First-principles data

## GaVO4 (space group C2/m)
HSE06 hybrid DFT results
computed bandgap: 3.7 eV

## Ta26W3Bi (space group P4/mmm)
r2SCAN+rVV10 results
remark: with spin-orbit coupling
energy relative to competing phases: 61 meV/atom

## Cu7V12O33 (space group P-1)
r2SCAN+U results
computed minimum vertical gap between the valence and conduction bands: 0.45 eV

## KSiAsTe (space group Pca21)
HSE06 hybrid DFT results
computed bandgap: 2.1 eV

## Nd2ThO4Te (space group P4/mmm)
HSE06 hybrid DFT results
remark: 4f levels left out
computed bandgap: 2.3 eV

## CsSiB2 (space group I4/mmm)
r2SCAN+rVV10 results
average volume per atom: 21 Å³/atom

## MgBeTe2 (space group I-42d)
HSE06 hybrid DFT results
computed minimum vertical gap between the valence and conduction bands: 2.85 eV

## CsRbPdGe2 (space group P-1)
DFT (PBEsol) results
mass per unit volume: 5.02 g cm⁻³
energy relative to competing phases: 120 meV/atom
total density of states (TDOS) at EF: 0.50 per eV per atom

## B10O9N4 (space group P-6)
a fit to the RPA's screening (on r2SCAN's bands) results
screening wave vector: 1.31 Å⁻¹

## ScFe2SiC (space group Cmcm)
r2SCAN meta-GGA results
computed bandgap: 0.0 eV

## PmAlO3 (space group R-3c)
HSE06 hybrid DFT results
remark: 4f levels left out
computed minimum vertical gap between the valence and conduction bands: 6.03 eV
computed band gap including spin-orbit coupling: 5.97 eV

## AgTeS (space group P213)
r2SCAN+rVV10 results
average volume per atom: 24 Å³/atom